Compound  Symmetry  Method  Transverse elastic wave velocity in the polycrystal [km/s]  Debye temperature Θ$_{D}$ from the average sound velocity [K]
tetragonal Ga$_{4}$PAs$_{2}$Sb  P-4m2  PBEsol  2.814  325.3
monoclinic LaHgHfAs$_{3}$  P2$_{1}$/m  PBEsol  2.050  241.6
Gd3GaO6  R3  MACE-MPA-0 (machine-learned potential)  2.488  345.4
monoclinic Ca$_{4}$SnAs$_{7}$  Cm  PBEsol  2.238  263.4
Rb4H4TeS3  Cm  r²SCAN  1.393  156.4
Rb2TiBr2Cl4  I4/mmm  PET-OMAD-S (machine-learned potential)  1.462  158.5
monoclinic LaY$_{2}$Cu$_{3}$O$_{6}$  C2/m  PBEsol  2.470  330.1
tetragonal Cr$_{5}$FeIr$_{2}$N$_{2}$  I4/mmm  PBEsol  4.066  609.2
orthorhombic AgPd$_{2}$Pt$_{5}$  Amm2  EAM (force field)  1.831  249.5
GaCoF6  R-3  PBEsol  3.050  434.4
monoclinic Ba$_{2}$H$_{2}$BrCl$_{3}$  Pm  PBEsol  1.721  197.1
BeCdGeO2S2  No. 5  MACE-MPA-0+D3(BJ) (machine-learned potential)  2.770  369.1
NiZnAl  Pmmm  PBEsol  3.279  444.6
tetragonal VPd$_{6}$In  P4/mmm  PBEsol  2.686  364.4
monoclinic GeSi$_{5}$  P2/m  PBEsol  4.569  550.7
monoclinic La$_{2}$YScO$_{8}$  Cm  MACE-MPA-0+D3(BJ) (machine-learned potential)  2.775  389.8
monoclinic Y$_{2}$Se$_{3}$  P2$_{1}$/m  PBEsol  1.987  215.3
monoclinic SnGe$_{2}$SiO$_{8}$  P2/m  PBEsol  4.618  717.8
Ti3NbAl2Ru6  C2/m  PET-OMat-S (machine-learned potential)  3.490  474.6
monoclinic CaCu$_{2}$SeS  C2/m  PET-MAD-S 1.6 (machine-learned potential)  2.581  325.4
monoclinic Be$_{2}$CdZnSe$_{2}$S$_{2}$  C2  HSE06  2.868  353.2
monoclinic MgCd$_{2}$HgS$_{2}$Se$_{2}$  Pm  PET-OMAD-S (machine-learned potential)  1.653  187.4
CoAl2  P4/mmm  SG4  4.306  582.9
tetragonal La$_{5}$TiAl$_{2}$C$_{2}$  I4/mmm  PBEsol  2.699  307.2